Calculated properties

With r2SCAN, we obtain for Mo2Co5Ir (space group Amm2) (remark: doubtful: it includes the strain energy of another functional's geometry) a ΔH_f of 0.0 eV per atom.
Calculations on BaCuZn2 (space group R3m) with vdW-DF-C09 yield a ΔH_f of -0.1 eV per atom.